Computed values

## Rb2SnO2 [P-1, triclinic]
Kwant, on bands from HSE06 with spin-orbit coupling results
peak forward tunnelling current: -5.5 log₁₀ of A/cm²
tunnelling resistance at zero bias: 3.4 log₁₀ of Ω cm²
tunnelling current at a reverse bias of 0.3 V: -1.9 log₁₀ of A/cm²

## Cu2CdSiSe4 [Pmn21]
Kwant, on bands from HSE06 with spin-orbit coupling results
peak forward tunnelling current: 1.4 log₁₀ of A/cm²
tunnelling resistance at zero bias: -3 log₁₀ of Ω cm²
tunnelling current at a reverse bias of 0.3 V: 3.35 log₁₀ of A/cm²

## chalcopyrite magnesium silicon diphosphide
Kwant, on bands from HSE06 with spin-orbit coupling results
remark: or less
peak forward tunnelling current: -6 log₁₀ of A/cm²

## Rb3CuSe2 [R-3c, rhombohedral]
Kwant, on bands from HSE06 with spin-orbit coupling results
remark: or less
peak forward tunnelling current: -6 log₁₀ of A/cm²

## wurtzite-derived Zn2SbN3 [Cmc21]
Kwant, on bands from HSE06 with spin-orbit coupling results
peak forward tunnelling current: 3.03 log₁₀ of A/cm²
tunnelling resistance at zero bias: -4.6 log₁₀ of Ω cm²
tunnelling current at a reverse bias of 0.3 V: 4.9 log₁₀ of A/cm²

## FeSi4P4 [P1]
Kwant, on bands from HSE06 with spin-orbit coupling results
remark: or less, for an indirect gap, without phonons
peak forward tunnelling current: -6 log₁₀ of A/cm²